Computed values

crystal	space group	system	method	remark	isotropic component of the ¹⁷⁷Hf hyperfine tensor [MHz]	¹⁷⁷Hf dipolar HFC A<sub>dip</sub> (A∥ = A<sub>iso</sub> + 2A_dip) [MHz]
m-HfO<sub>2</sub>	-	In<sub>Hf</sub>–La<sub>Hf</sub>, charge -1, spin 1/2, about C1 symmetry, nucleus: Hf with 7 O at 2.03 to 2.31 Å, 2.16 Å from the atom with the most spin	PBEsol on HSE06 geometries	this charge is never the stable one; the isotropic part lacks core polarization	-3.87	1.91
ordered Hf<sub>0.5</sub>Zr<sub>0.5</sub>O<sub>2</sub>	Pc	Sr<sub>Hf</sub>–V<sub>O</sub>, polar orthorhombic phase, Hf and Zr in alternate (001) planes, charge +1, spin 1/2, on the O site with 2 Hf and 1 Zr at a mean 2.11 Å, about C1 symmetry, nucleus: Hf with 8 O at 2.05 to 2.83 Å, 2.83 Å from the atom with the most spin	HSE06	this charge is never the stable one; the isotropic part lacks core polarization	-9.09	-0.41
zircon-type HfSiO<sub>4</sub>	-	Fe<sub>Hf</sub> center, charge -1, spin 5/2, about D2d symmetry, nucleus: Hf with 8 O at 2.06 to 2.28 Å, 3.56 Å from the atom with the most spin, mean of 4 alike	PBEsol on HSE06 geometries	hardly checked against measurements for such a metal; the isotropic part lacks core polarization	-0.81	0.10